Relaxed structures from a DFT study of Al3Sc (Pm-3m); L12 structure, in biaxial tension in (110)

They can include metastable forms, forms that only their symmetry keeps from distorting, and reference structures, such as a clean host or a free molecule. Many lattices were held, and may come from another functional.

The crystal (Al3Sc), relaxed in r2SCAN with its biaxial tensile strain held at 0.8% and its other strains free:
{"group": "Cmmm", "cell": {"a": 5.758, "b": 5.82, "c": 4.115}, "sites": [["Al", "2b", 0, 0.5, 0], ["Al", "4f", 0.25, 0.25, 0.5], ["Sc", "2a", 0, 0, 0]]}

The crystal (Al3Sc), relaxed in r2SCAN with its biaxial tensile strain held at 2% and its other strains free:
{"group": "Cmmm", "cell": {"a": 5.734, "b": 5.889, "c": 4.164}, "sites": [["Al", "2b", 0, 0.5, 0], ["Al", "4f", 0.25, 0.25, 0.5], ["Sc", "2a", 0, 0, 0]]}

The crystal (Al3Sc), relaxed in r2SCAN with its biaxial tensile strain held at 4% and its other strains free:
{"group": "Cmmm", "cell": {"a": 5.696, "b": 6.005, "c": 4.246}, "sites": [["Al", "2b", 0, 0.5, 0], ["Al", "4f", 0.25, 0.25, 0.5], ["Sc", "2a", 0, 0, 0]]}

The crystal (Al3Sc), relaxed in r2SCAN with its biaxial tensile strain held at 6% and its other strains free:
{"group": "Cmmm", "cell": {"a": 5.668, "b": 6.12, "c": 4.328}, "sites": [["Al", "2b", 0, 0.5, 0], ["Al", "4f", 0.25, 0.25, 0.5], ["Sc", "2a", 0, 0, 0]]}

The crystal (Al3Sc), relaxed in r2SCAN with its biaxial tensile strain held at 8% and its other strains free:
{"group": "Cmmm", "cell": {"a": 5.641, "b": 6.236, "c": 4.409}, "sites": [["Al", "2b", 0, 0.5, 0], ["Al", "4f", 0.25, 0.25, 0.5], ["Sc", "2a", 0, 0, 0]]}

The crystal (Al3Sc), relaxed in r2SCAN with its biaxial tensile strain held at 10% and its other strains free:
{"group": "Cmmm", "cell": {"a": 5.612, "b": 6.351, "c": 4.491}, "sites": [["Al", "2b", 0, 0.5, 0], ["Al", "4f", 0.25, 0.25, 0.5], ["Sc", "2a", 0, 0, 0]]}

The crystal (Al3Sc), relaxed in r2SCAN with its biaxial tensile strain held at 12% and its other strains free:
{"group": "Cmmm", "cell": {"a": 5.583, "b": 6.467, "c": 4.573}, "sites": [["Al", "2b", 0, 0.5, 0], ["Al", "4f", 0.25, 0.25, 0.5], ["Sc", "2a", 0, 0, 0]]}

The crystal (Al3Sc), relaxed in r2SCAN with its biaxial tensile strain held at 14% and its other strains free:
{"group": "Cmmm", "cell": {"a": 5.564, "b": 6.582, "c": 4.654}, "sites": [["Al", "2b", 0, 0.5, 0], ["Al", "4f", 0.25, 0.25, 0.5], ["Sc", "2a", 0, 0, 0]]}

The crystal (Al3Sc), relaxed in r2SCAN with its biaxial tensile strain held at 16% and its other strains free:
{"group": "Cmmm", "cell": {"a": 5.545, "b": 6.698, "c": 4.736}, "sites": [["Al", "2b", 0, 0.5, 0], ["Al", "4f", 0.25, 0.25, 0.5], ["Sc", "2a", 0, 0, 0]]}

The crystal (Al3Sc), relaxed in r2SCAN with its biaxial tensile strain held at 20% and its other strains free:
{"group": "Cmmm", "cell": {"a": 5.506, "b": 6.929, "c": 4.899}, "sites": [["Al", "2b", 0, 0.5, 0], ["Al", "4f", 0.25, 0.25, 0.5], ["Sc", "2a", 0, 0, 0]]}

The crystal (Al3Sc), relaxed in r2SCAN with its biaxial tensile strain held at 22% and its other strains free:
{"group": "Cmmm", "cell": {"a": 5.488, "b": 7.044, "c": 4.981}, "sites": [["Al", "2b", 0, 0.5, 0], ["Al", "4f", 0.25, 0.25, 0.5], ["Sc", "2a", 0, 0, 0]]}

The crystal (Al3Sc), relaxed in r2SCAN with its biaxial tensile strain held at 24% and its other strains free:
{"group": "Cmmm", "cell": {"a": 5.471, "b": 7.16, "c": 5.063}, "sites": [["Al", "2b", 0, 0.5, 0], ["Al", "4f", 0.25, 0.25, 0.5], ["Sc", "2a", 0, 0, 0]]}

The crystal (Al3Sc), relaxed in r2SCAN with its biaxial tensile strain held at 18% and its other strains free:
{"group": "Cmmm", "cell": {"a": 5.527, "b": 6.813, "c": 4.818}, "sites": [["Al", "2b", 0, 0.5, 0], ["Al", "4f", 0.25, 0.25, 0.5], ["Sc", "2a", 0, 0, 0]]}

The crystal (Al3Sc), relaxed in PBEsol with its biaxial tensile strain held at 0.8% and its other strains free:
{"group": "Cmmm", "cell": {"a": 5.743, "b": 5.806, "c": 4.105}, "sites": [["Al", "2b", 0, 0.5, 0], ["Al", "4f", 0.25, 0.25, 0.5], ["Sc", "2a", 0, 0, 0]]}

The crystal (Al3Sc), relaxed in PBEsol with its biaxial tensile strain held at 2% and its other strains free:
{"group": "Cmmm", "cell": {"a": 5.717, "b": 5.875, "c": 4.154}, "sites": [["Al", "2b", 0, 0.5, 0], ["Al", "4f", 0.25, 0.25, 0.5], ["Sc", "2a", 0, 0, 0]]}

The crystal (Al3Sc), relaxed in PBEsol with its biaxial tensile strain held at 4% and its other strains free:
{"group": "Cmmm", "cell": {"a": 5.678, "b": 5.99, "c": 4.236}, "sites": [["Al", "2b", 0, 0.5, 0], ["Al", "4f", 0.25, 0.25, 0.5], ["Sc", "2a", 0, 0, 0]]}

The crystal (Al3Sc), relaxed in PBEsol with its biaxial tensile strain held at 6% and its other strains free:
{"group": "Cmmm", "cell": {"a": 5.648, "b": 6.105, "c": 4.317}, "sites": [["Al", "2b", 0, 0.5, 0], ["Al", "4f", 0.25, 0.25, 0.5], ["Sc", "2a", 0, 0, 0]]}

The crystal (Al3Sc), relaxed in PBEsol with its biaxial tensile strain held at 8% and its other strains free:
{"group": "Cmmm", "cell": {"a": 5.621, "b": 6.22, "c": 4.398}, "sites": [["Al", "2b", 0, 0.5, 0], ["Al", "4f", 0.25, 0.25, 0.5], ["Sc", "2a", 0, 0, 0]]}

The crystal (Al3Sc), relaxed in PBEsol with its biaxial tensile strain held at 10% and its other strains free:
{"group": "Cmmm", "cell": {"a": 5.591, "b": 6.335, "c": 4.48}, "sites": [["Al", "2b", 0, 0.5, 0], ["Al", "4f", 0.25, 0.25, 0.5], ["Sc", "2a", 0, 0, 0]]}

The crystal (Al3Sc), relaxed in PBEsol with its biaxial tensile strain held at 12% and its other strains free:
{"group": "Cmmm", "cell": {"a": 5.564, "b": 6.451, "c": 4.561}, "sites": [["Al", "2b", 0, 0.5, 0], ["Al", "4f", 0.25, 0.25, 0.5], ["Sc", "2a", 0, 0, 0]]}

The crystal (Al3Sc), relaxed in PBEsol with its biaxial tensile strain held at 14% and its other strains free:
{"group": "Cmmm", "cell": {"a": 5.546, "b": 6.566, "c": 4.643}, "sites": [["Al", "2b", 0, 0.5, 0], ["Al", "4f", 0.25, 0.25, 0.5], ["Sc", "2a", 0, 0, 0]]}

The crystal (Al3Sc), relaxed in PBEsol with its biaxial tensile strain held at 16% and its other strains free:
{"group": "Cmmm", "cell": {"a": 5.529, "b": 6.681, "c": 4.724}, "sites": [["Al", "2b", 0, 0.5, 0], ["Al", "4f", 0.25, 0.25, 0.5], ["Sc", "2a", 0, 0, 0]]}

The crystal (Al3Sc), relaxed in PBEsol with its biaxial tensile strain held at 18% and its other strains free:
{"group": "Cmmm", "cell": {"a": 5.514, "b": 6.796, "c": 4.806}, "sites": [["Al", "2b", 0, 0.5, 0], ["Al", "4f", 0.25, 0.25, 0.5], ["Sc", "2a", 0, 0, 0]]}

The crystal (Al3Sc), relaxed in PBEsol with its biaxial tensile strain held at 22% and its other strains free:
{"group": "Cmmm", "cell": {"a": 5.472, "b": 7.027, "c": 4.969}, "sites": [["Al", "2b", 0, 0.5, 0], ["Al", "4f", 0.25, 0.25, 0.5], ["Sc", "2a", 0, 0, 0]]}

The crystal (Al3Sc), relaxed in PBEsol with its biaxial tensile strain held at 24% and its other strains free:
{"group": "Cmmm", "cell": {"a": 5.459, "b": 7.142, "c": 5.05}, "sites": [["Al", "2b", 0, 0.5, 0], ["Al", "4f", 0.25, 0.25, 0.5], ["Sc", "2a", 0, 0, 0]]}

The crystal (Al3Sc), relaxed in PBEsol with its biaxial tensile strain held at 26% and its other strains free:
{"group": "Cmmm", "cell": {"a": 5.453, "b": 7.257, "c": 5.131}, "sites": [["Al", "2b", 0, 0.5, 0], ["Al", "4f", 0.25, 0.25, 0.5], ["Sc", "2a", 0, 0, 0]]}

The crystal (Al3Sc), relaxed in PBEsol with its biaxial tensile strain held at 20% and its other strains free:
{"group": "Cmmm", "cell": {"a": 5.492, "b": 6.911, "c": 4.887}, "sites": [["Al", "2b", 0, 0.5, 0], ["Al", "4f", 0.25, 0.25, 0.5], ["Sc", "2a", 0, 0, 0]]}

The crystal (Al3Sc), relaxed in RPBE with its biaxial tensile strain held at 0.8% and its other strains free:
{"group": "Cmmm", "cell": {"a": 5.83, "b": 5.896, "c": 4.169}, "sites": [["Al", "2b", 0, 0.5, 0], ["Al", "4f", 0.25, 0.25, 0.5], ["Sc", "2a", 0, 0, 0]]}

The crystal (Al3Sc), relaxed in RPBE with its biaxial tensile strain held at 2% and its other strains free:
{"group": "Cmmm", "cell": {"a": 5.803, "b": 5.966, "c": 4.218}, "sites": [["Al", "2b", 0, 0.5, 0], ["Al", "4f", 0.25, 0.25, 0.5], ["Sc", "2a", 0, 0, 0]]}

The crystal (Al3Sc), relaxed in RPBE with its biaxial tensile strain held at 4% and its other strains free:
{"group": "Cmmm", "cell": {"a": 5.761, "b": 6.083, "c": 4.301}, "sites": [["Al", "2b", 0, 0.5, 0], ["Al", "4f", 0.25, 0.25, 0.5], ["Sc", "2a", 0, 0, 0]]}

The crystal (Al3Sc), relaxed in RPBE with its biaxial tensile strain held at 6% and its other strains free:
{"group": "Cmmm", "cell": {"a": 5.729, "b": 6.2, "c": 4.384}, "sites": [["Al", "2b", 0, 0.5, 0], ["Al", "4f", 0.25, 0.25, 0.5], ["Sc", "2a", 0, 0, 0]]}

The crystal (Al3Sc), relaxed in RPBE with its biaxial tensile strain held at 8% and its other strains free:
{"group": "Cmmm", "cell": {"a": 5.698, "b": 6.317, "c": 4.467}, "sites": [["Al", "2b", 0, 0.5, 0], ["Al", "4f", 0.25, 0.25, 0.5], ["Sc", "2a", 0, 0, 0]]}

The crystal (Al3Sc), relaxed in RPBE with its biaxial tensile strain held at 10% and its other strains free:
{"group": "Cmmm", "cell": {"a": 5.666, "b": 6.434, "c": 4.549}, "sites": [["Al", "2b", 0, 0.5, 0], ["Al", "4f", 0.25, 0.25, 0.5], ["Sc", "2a", 0, 0, 0]]}

The crystal (Al3Sc), relaxed in RPBE with its biaxial tensile strain held at 12% and its other strains free:
{"group": "Cmmm", "cell": {"a": 5.639, "b": 6.551, "c": 4.632}, "sites": [["Al", "2b", 0, 0.5, 0], ["Al", "4f", 0.25, 0.25, 0.5], ["Sc", "2a", 0, 0, 0]]}

The crystal (Al3Sc), relaxed in RPBE with its biaxial tensile strain held at 14% and its other strains free:
{"group": "Cmmm", "cell": {"a": 5.62, "b": 6.668, "c": 4.715}, "sites": [["Al", "2b", 0, 0.5, 0], ["Al", "4f", 0.25, 0.25, 0.5], ["Sc", "2a", 0, 0, 0]]}

The crystal (Al3Sc), relaxed in RPBE with its biaxial tensile strain held at 16% and its other strains free:
{"group": "Cmmm", "cell": {"a": 5.601, "b": 6.785, "c": 4.797}, "sites": [["Al", "2b", 0, 0.5, 0], ["Al", "4f", 0.25, 0.25, 0.5], ["Sc", "2a", 0, 0, 0]]}

The crystal (Al3Sc), relaxed in RPBE with its biaxial tensile strain held at 18% and its other strains free:
{"group": "Cmmm", "cell": {"a": 5.584, "b": 6.902, "c": 4.88}, "sites": [["Al", "2b", 0, 0.5, 0], ["Al", "4f", 0.25, 0.25, 0.5], ["Sc", "2a", 0, 0, 0]]}

The crystal (Al3Sc), relaxed in RPBE with its biaxial tensile strain held at 22% and its other strains free:
{"group": "Cmmm", "cell": {"a": 5.544, "b": 7.136, "c": 5.046}, "sites": [["Al", "2b", 0, 0.5, 0], ["Al", "4f", 0.25, 0.25, 0.5], ["Sc", "2a", 0, 0, 0]]}

The crystal (Al3Sc), relaxed in RPBE with its biaxial tensile strain held at 24% and its other strains free:
{"group": "Cmmm", "cell": {"a": 5.529, "b": 7.253, "c": 5.128}, "sites": [["Al", "2b", 0, 0.5, 0], ["Al", "4f", 0.25, 0.25, 0.5], ["Sc", "2a", 0, 0, 0]]}

The crystal (Al3Sc), relaxed in RPBE with its biaxial tensile strain held at 26% and its other strains free:
{"group": "Cmmm", "cell": {"a": 5.523, "b": 7.37, "c": 5.211}, "sites": [["Al", "2b", 0, 0.5, 0], ["Al", "4f", 0.25, 0.25, 0.5], ["Sc", "2a", 0, 0, 0]]}

The crystal (Al3Sc), relaxed in RPBE with its biaxial tensile strain held at 20% and its other strains free:
{"group": "Cmmm", "cell": {"a": 5.562, "b": 7.019, "c": 4.963}, "sites": [["Al", "2b", 0, 0.5, 0], ["Al", "4f", 0.25, 0.25, 0.5], ["Sc", "2a", 0, 0, 0]]}
